DFT results

PBE+D4 run on In4AlGaP6 (P1) (remark: doubtful: it includes the strain energy of another functional's geometry) finished: ΔH_mix relative to In₂GaP₃ (Cm) and In₂AlP₃ (Cm) = 0.573 meV atom⁻¹